DFT results

α-cristobalite SiO2(101) with 4.9 single silanols per nm², reaction Ge-O-H* + SiH3(NiPr2) → Ge-O-SiH3* + HNiPr2 (next cycle's ligand exchange; following O-H* + GeCl4 → O-GeCl3* + HCl and then O-GeCl3* + H2O → O-GeCl2(OH)* + HCl and then O-GeCl2(OH)* + H2O → O-GeCl(OH)2* + HCl and then O-GeCl(OH)2* + H2O → O-Ge(OH)3* + HCl; the grafted Ge is bonded to one O of the surface), 1.63 nm² cell
functional: RPBE//r2SCAN+rVV10
remark: r2SCAN+rVV10 missed its lab check on barriers; a higher saddle may lie on the way; the saddle covers only a later part of the step
ΔE‡, largest minimum-to-saddle rise: 0.27 eV
ΔETS (vs. separated reactants): 0.59 eV
overall energy barrier including desorption (largest rise from any state to a subsequent one): 0.59 eV